DFT results

MgMoN2 [P63/mmc], (0001)-oriented surface / DFT (r2SCAN) (remark: may be polar) / surface energy γ 3.79 J/m²
HfZrAl6 [P4/mmm], (113)-oriented surface / DFT-PBEsol / surface energy γ 1.84 J/m²
sulvanite-type Cu3VTe4 [P-43m], (311) surface / r²SCAN+rVV10 (remark: may be polar) / surface energy γ 0.69 J/m²
LiAgInAlSe4 [I-4], (100)-oriented surface / r²SCAN+rVV10 / surface energy γ 0.70 J/m²
Zn2SiS2 [Imm2], (010)-oriented surface / DFT (r2SCAN) / surface energy γ 0.44 J/m²
Mg3P2 [P-3m1], (01-12) surface / DFT (r2SCAN) / surface energy γ 0.70 J/m²
InTa2AsSe2 [P-6m2], (0001)-oriented surface / r²SCAN+rVV10 / surface energy γ 0.39 J/m²
CaMg2N2 [P-3m1], (0001)-oriented surface / DFT (r2SCAN) / surface energy γ 0.95 J/m²
Bi2O3 [Pbca], (100)-oriented surface / r²SCAN+rVV10 / surface energy γ 0.34 J/m²
Ca9Zr5Sn4N18 [C2/m], (10-2)-oriented surface / r²SCAN+rVV10 / surface energy γ 1.20 J/m²
TlNbI3Br2Cl [P1], (100)-oriented surface / r²SCAN+rVV10 (remark: perhaps lowered by a distortion) / surface energy γ 0.16 J/m²
WRe [P4/nmm], (111)-oriented surface / DFT (r2SCAN) / surface energy γ 3.49 J/m²
Rb3Zn4As4Br [P4/mmm], (001)-oriented surface / DFT-PBEsol / surface energy γ 0.28 J/m²
TaNS [P213], (110)-oriented surface / DFT (r2SCAN) / surface energy γ 1.03 J/m²
Zn2GeO4 [I-42d], (110) surface / DFT (r2SCAN) / surface energy γ 1.04 J/m²
Ti4GeSi3 [P21/m], (012)-oriented surface / DFT (r2SCAN) / surface energy γ 1.74 J/m²